Calculated properties

Formula, Space group, Case, Method, Remark, Result
amorphous phase of In-Ga-Zn-O with 2:3:1 cation stoichiometry, -, "In atom (bonded to 5 O; to 6 O without the defect; 2.50 Å from the defect) at an O vacancy holding two H (charge +2; as one H on metal and a hydroxyl; the missing O was bonded to 2 In, 1 Ga and 1 Zn; nearest metals Ga at 1.8 Å, In at 2.2 Å, Zn at 2.5 Å, In at 2.5 Å and In at 3.6 Å)", HSE06 on r2SCAN geometries, "such values missed their lab check, which had only other elements; a learned potential made the glass", C_Q(¹¹⁵In) 225 MHz
InGaZnO4 in a low-density amorphous state at 5.53 g/cm³, -, "Zn atom (bonded to 4 O; 3.82 Å from the defect) at an O vacancy holding two H (charge +2; as one H on metal and a hydroxyl; the missing O was bonded to 3 In and 1 Ga; nearest metals Ga at 1.9 Å, In at 2.3 Å, In at 2.4 Å, In at 2.6 Å and In at 3.5 Å)", LAK on r2SCAN geometries, "such values missed their lab check; a learned potential made the glass; includes a lasting rearrangement of the glass; the sign means little, as η is near 1", C_Q(⁶⁷Zn) -42.8 MHz
"cleavage of chlorine from surface-bound SiClI3, with SiI3 and Cl both staying adsorbed, on CoSi2(111) terminated by silicon", -, -, optB88-vdW//rev-vdW-DF2, the same calculation in rev-vdW-DF2 missed its lab check, energy barrier for the surface reaction from the adsorbed initial state 0.91 eV; TS energy vs. gas-phase reactant 0.08 eV
gas-phase dissociative electron attachment e⁻ + Co(MeCp) → Co⁻ + MeCp, -, -, r2SCAN-D4//ωB97X-D3(BJ), not checked against measurements, thermochemical threshold Eth(0 K) 1.80 eV
Si–Si bond breaking by HF attack on Si(SiH3)F2-SiH3 in water (cluster model for Si), -, "3 additional explicit H₂O, etchant at 1 mol L⁻¹, associative reaction path", ωB97M-V/SMD//B3LYP-D4, this method missed its lab check, electronic energy of the reactant complex relative to the isolated reactants -32.4 kJ mol⁻¹; electronic energy of the first transition state (Si–F bond formation with hydrogen transfer) with respect to the isolated reactants -25.1 kJ mol⁻¹; electronic energy of INT (adduct) relative to infinitely separated reactants -42.4 kJ mol⁻¹; electronic energy of the second transition state relative to the separated reactants (Si-Si breaks and 2 H transfers) 26.2 kJ/mol; electronic energy ΔE of the product complex referenced to the free reactants -153.3 kJ mol⁻¹
amorphous In-Ga-Zn oxide (In:Ga:Zn = 5:1:6), -, "In atom (neighbours O at 2.09, 2.09, 2.10, 2.14 and 2.34 Å; nearest metal Zn at 2.90 Å; 2.5 Å from the defect) at an O vacancy (charge +1; the missing O was bonded to 2 In and 2 Zn; nearest metals In at 2.0 Å, Zn at 2.0 Å, In at 2.5 Å, Zn at 2.7 Å and Zn at 3.1 Å)", HSE06 on r2SCAN geometries, a learned potential made the glass; it may ionize in a larger cell; this form is never the stable one in HSE06, s-channel spin population in the atom's projector augmented-wave sphere 0.018 electrons; p-electron spin moment of the atom within its PAW sphere 0.008 electrons; d contribution to the atomic spin moment inside the PAW sphere 0.005 electrons
Cu, "Fm-3m, no. 225", "[001]-oriented step edge on the (110) face, unreconstructed monatomic step, vicinal (430) surface, terrace width 8.8 Å, Cu atom with coordination number 9 (cutoff 3.03 Å)", DFT (PBEsol), -, outward relaxation perpendicular to the vicinal surface relative to the bulk-terminated position 0.00 Å; average relative bond-length change Δd/d_bulk -0.6 %; centre of the occupied d band (εd − EF) -2.58 eV
a free-standing (011) film of 6 cation layers cut from polar orthorhombic (Pca21) ZrO2, -, "polar axis c, with 1 × (F⁻ added on the positive face and O replaced by F on the negative face) per 38 Å² cell", LDA on r2SCAN+rVV10 geometries, not checked against measurements, "γ_surf (mean of both faces, relative to the crystal and free HF and H2O at 0 K) 1.03 J/m2; ΔE vs. bulk m-phase (P21/c) and free HF and H2O at 0 K 447.1 meV per cation; energy of the parent bulk crystal relative to the bulk monoclinic (P21/c) phase 40.1 meV per cation; vacuum level on the side the polarization points toward minus that on the opposite side 1.73 eV"
bare Mo(110), -, "reaction [C4H4N]* + MoCl5 → Cl* + [C4H4N]MoCl4* at a full inhibitor layer of pyrrole (bound by pyrrole → C4H4N* + ½ H2; 4.6 per nm²), 1.54 nm² cell", optB88-vdW//r2SCAN+rVV10, not checked against measurements; an unconfirmed saddle, ETS relative to the separated reactants -0.59 eV
wurtzite-structure GaN with 33.3% of its cation sites occupied by Y, -, "(0001) layer under equibiaxial strain of -2%, one Ga32Y16N48 special quasi-random cell, domain-wall-free polarity inversion through the h-BN-like layered structure", DFT (r2SCAN), not checked against measurements, ferroelectric switching energy barrier 389.9 meV per formula unit; end-point energy difference of the switching path (final minus initial) at fixed dopant arrangement 2.0 meV per formula unit
polar o-ZrO2 with 3.12% of the cations replaced by Mg and 1.56% of the O sites left vacant as compensation, -, "epitaxially strained to the (001) plane of the polar phase at +1% biaxial strain, in its own lowest-energy orientation, single Zr31MgO63 SQS", DFT-LDA, not checked against measurements, "smallest pseudocubic lattice constant 4.985 Å; pseudocubic lattice parameter bpc, with apc ≤ bpc ≤ cpc 5.064 Å; pseudocubic long-axis length 5.255 Å"
amorphous In-Ga-Zn oxide (In:Ga:Zn = 1:1:4), -, "In atom (bonded to 6 O at 2.06 to 2.55 Å), defect-free, quenched sample 3", LAK on r2SCAN geometries, "such values missed their lab check, which had only other elements; a learned potential made the glass; the sign means little, as η is near 1", C_Q(¹¹⁵In) -230 MHz
pyrite-type PtBi2, -, DFT-r2SCAN optimised crystal structure, r2SCAN + Boltzmann transport with a constant mean free path, "this method missed its lab check; without dispersion, so weakly bound layers or chains may lie too far apart; the mean Hall coefficient's sign depends on the scattering that is assumed; the bands' parts of the mean Hall coefficient nearly cancel, so unequal scattering could change even its sign", low-field Hall coefficient R0 at T = 295 K 5.36 ×10⁻¹⁰ m³/C
polar o-Hf0.5Zr0.5O2 with 12.5% of the cations replaced by Sc and 3.12% of the O sites left vacant as compensation, -, "(111) layer biaxially strained by +2%, one Hf14Zr14Sc4O62 quasirandom cell, no configurational averaging", HSE06 on r2SCAN+rVV10 geometries, not checked against measurements; the polar phase is strongly distorted, calculated bandgap (counting any defect levels) 5.24 eV
HfZrO4, "Pc, no. 7", "La replacing Zr, polar orthorhombic phase, Hf and Zr in alternate (001) planes, charge +1, spin 1, about C1 symmetry, nucleus: Hf with 7 O at 2.02 to 2.27 Å, 7.73 Å from the atom with the most spin", hybrid DFT (HSE06), "a lower, rearranged state exists; the defect's images may have set the spin's place; the isotropic part lacks core polarization", hafnium-177 hyperfine interaction tensor eigenvalue closest to zero 5.32 MHz; ¹⁷⁷Hf principal hyperfine coupling constant (middle by magnitude) 5.48 MHz; principal component of A(¹⁷⁷Hf) with the largest absolute value 12.9 MHz
amorphous phase of In-Ga-Zn-O with 1:3:6 cation stoichiometry, -, "O atom (bonded to 1 Ga and 3 Zn; 2.88 Å from the defect) at interstitial H (charge -1; as a hydroxyl; nearest metals Zn at 2.3 Å, Zn at 2.4 Å, Ga at 2.4 Å, Zn at 2.7 Å and Zn at 2.9 Å)", LAK on r2SCAN geometries, "such values missed their lab check; a learned potential made the glass; metals trap two of the electrons, and in HSE06 such forms are almost never as stable as charge +1", ¹⁷O quadrupolar coupling constant C_Q 2.76 MHz